Calculated properties

Within optB86b-vdW on r2SCAN geometries, vanadium on the Ru site in RuAl in Pm-3m (rich limits set by the pure elements or spontaneous vacancies, ignoring other compounds) (remark: not checked against measurements) is found to have a solution energy (Ru-rich, V from bulk V) of 0.74 eV and a solution energy (Al-rich, V from bulk V) of -0.52 eV.
Within rev-vdW-DF2//r2SCAN+rVV10, the etch step (*Ge)(*GeH)2Ge(NH2) + H2O(g) → (*Ge)(*GeH)Ge(NH2)(OH) + *GeH2 (H2O breaking the Ge-Ge chain bond) on Ge(110) surface with each topmost Ge atom bonded to one H atom (1.36 nm² cell) (remark: not checked against measurements) is found to have an adsorption energy before reaction (negative if bound) of -0.35 eV and a reaction energy (from the separated reactants to the product) of 1.04 eV.
gaseous Ti(OMe)3 (name: trimethoxotitanium) was studied in binary-encounter-Bethe (BEB) theory on G0W0 levels//ωB97X-D3(BJ) (remark: not checked against measurements), where its total electron-impact ionization cross section at 8 eV equals 0.0602 Å², its total electron-impact ionization cross section at 10 eV equals 0.206 Å², its total electron-impact ionization cross section at 12 eV equals 1.05 Å², its total electron-impact ionization cross section at 15 eV equals 2.70 Å², its total electron-impact ionization cross section at 20 eV equals 6.67 Å² and its total electron-impact ionization cross section at 30 eV equals 12.4 Å².
Within r2SCAN+rVV10, a free-standing (111) film of 6 cation layers cut from polar orthorhombic (Pca21) Hf0.5Zr0.5O2 (polar axis c, Hf and Zr in alternate planes, 1×2 cell, with 2 × (OH⁻ added on the positive face and H⁺ added on the negative face), doped with 2 La for Hf and 1 O vacancy per 91 Å² cell, dopants in the outermost cation layer at the polarization's negative face) (remark: this method missed its lab check; includes a lasting rearrangement of the host) is found to have a segregation energy from the film's middle (negative if favorable) of -1.866 eV per La.
Within DD-r2SCAN, Ga on Zr's site next to Ge on Zr's site in monoclinic ZrO2 in P21/c (in its lowest form at each charge) (remark: not checked against measurements) is found to have a relaxation volume (charge -1, Fermi level at the valence band top) of -2.7 Å³, a relaxation volume (charge -1, Fermi level at the conduction band bottom) of -3.0 Å³, a slope of the formation energy with tensile biaxial strain in the (001) plane (charge -1, Fermi level at the valence band top) of 275 meV/% and a slope of the formation energy with tensile strain under uniaxial stress along [100] (charge -1, Fermi level at the valence band top) of -1 meV/%.
An In atom (bonded to 6 O; to 5 O without the defect; 3.80 Å from the defect) at an O vacancy holding one H (charge +1; as H on metal; the missing O was bonded to 2 In and 2 Ga; nearest metals In at 1.9 Å, Ga at 2.0 Å, In at 2.1 Å, Ga at 2.9 Å and Ga at 3.6 Å) in amorphous In-Ga oxide (In:Ga = 2:1) was studied in r2SCAN (remark: not checked against measurements; a learned potential made the glass; includes a lasting rearrangement of the glass; without the cell's charged background, about 0.2 eV higher per unit of positive charge; with the core hole its sign may differ), where its initial-state In 1s binding-energy shift (relative to its element's mean in the defect-free film) equals -0.65 eV and its initial-state In 1s binding-energy shift (relative to the same atom without the defect) equals -0.48 eV.
Within r2SCAN, the H_i–P_Mo defect pair in Mo in Im-3m (108-site supercell, 2.08 Å apart, sharing no host neighbours, H beside 3 Mo) is found to have a displacement of P off the lattice site of 0.38 Å.
Within PBEsol ΔSCF on r2SCAN+rVV10 geometries, a Hf atom (bonded to 4 N, and to 2 Si of the surface) of intact adsorbed Hf(NEtMe)4 on bare Si(100), with buckled dimers (p(2×2)) (coverage 0.42 per nm²) (remark: its lab check passed, but had no case like this; its calibration, in a metal, may not carry over; less sure, as electrons probably drifted into a level that the hole pulls down; less sure for a transition metal in a compound) is found to have a core-level Hf 4f7/2 binding energy (from the vacuum level of the adsorbate-free surface, calibrated to one measured line) of 20.79 eV.